Simulation summary

At the r²SCAN level, Au2La6CO (space group P2_1/c, #14) shows a computed energy gap including spin-orbit interaction of 0.00 eV. According to HSE, Co2Sc2Si (space group C2/c, #15) has a largest absolute integrated magnetization in any Co atomic sphere of 1.36 μ_B and a largest absolute integrated magnetization in any Sc atomic sphere of 0.17 μ_B. At the r²SCAN level, Ga2PtLa6 (space group P-62m, #189) shows an average atomic basin volume of lanthanum from Bader analysis of 27.3 Å3, an average atomic basin volume of platinum from Bader analysis of 35.2 Å3 and an average atomic basin volume of gallium from Bader analysis of 33.8 Å3. At the r²SCAN level, SnY2F8 (space group C2/m, #12) shows a b-axis hole effective mass of 1.2 mₑ and a hole mass parallel to the c-axis of 3.4 mₑ. According to r²SCAN, Ta4NbSn2 (space group R-3m) has an Im ε_inter at ħω = 0.5 eV of 58, an Im ε_inter at ħω = 0.75 eV of 47, an Im ε_inter at ħω = 1 eV of 39, an Im ε_inter at ħω = 1.25 eV of 32, an Im ε_inter at ħω = 1.5 eV of 26 and an Im ε_inter at ħω = 2 eV of 21. At the r²SCAN level, V2Hf (space group P6_3/mmc, #194) shows a largest magnetic moment from the spin density integrated over an atomic sphere of 1.57 μ_B and an E(best non-AM order) − E(best AM order) of -15 meV per magnetic atom. According to r²SCAN, silver(I) disulfate (space group C2/m, #12) has a S–O nearest-neighbor distance of 1.45 Å and an Ag–O nearest-neighbor distance of 2.41 Å. According to r²SCAN, Sn4AlZn3Sr2 (space group P-4m2, #115) has an ε′(633 nm) of 7.7 and an ε2 at 633 nm of 26.